DFT results

Within rev-vdW-DF2, the reaction Ru(C2H5)Cp(CO)2* + H* → Ru(C2H5)(CO)2* + CpH* on Ru(0001) (remark: this method missed its lab check; only an estimate, as no saddle converged) is found to have a barrier height from the separately adsorbed reactants of 1.07 eV.
the surface reaction CH2CO(ads) + O(ads) → CHCO(ads) + OH(ads) on Mo(110) was studied in RPBE//rev-vdW-DF2, where its barrier height from the separately adsorbed reactants equals 1.47 eV.
the reaction CCHCHCHCCH2CH2CO* + O* → CCHCHCHCCHCH2CO* + OH* on Rh(211) was studied in rev-vdW-DF2 (remark: this method missed its lab check), where its barrier height from the separately adsorbed reactants equals 1.24 eV.
the surface reaction CH2C(O)CCO(ads) + O(ads) → CHC(O)CCO(ads) + OH(ads) on Ir(211) was studied in RPBE//rev-vdW-DF2, where its barrier height from the separately adsorbed reactants equals 2.07 eV.